compound  system  functional  remark  log10 reaction rate (s⁻¹ per free site, from the gas, 1 Torr, 100 °C)  log10 reaction rate (s⁻¹ per free site, from the gas, 1 Torr, 200 °C)  log10 reaction rate (s⁻¹ per free site, from the gas, 1 Torr, 300 °C)  log10 reaction rate (s⁻¹ per free site, from the gas, 1 Torr, 400 °C)  log10(k$_f$/s⁻¹) at 100 °C starting from the adsorbed pre-reaction complex  log10(k$_f$/s⁻¹) at 200 °C starting from the adsorbed pre-reaction complex
α-cristobalite SiO2(101) with 4.9 single silanols per nm²  reaction O-Sn(tBu)(NMe2)2* + NH3 → O-Sn(tBu)(NH2)(NMe2)* + HNMe2 (co-reactant's ligand exchange; following O-H* + Sn(tBu)(NMe2)3 → O-Sn(tBu)(NMe2)2* + HNMe2; the grafted Sn is bonded to one O of the surface), 1.63 nm² cell  transition-state theory on HSE06-D3(BJ)//r²SCAN+rVV10 with a ωB97M-V cluster correction  r2SCAN+rVV10 missed its lab check on barriers; a lower path may exist  -3.6  -2.5  -1.7  -1.2  -1.3  1.5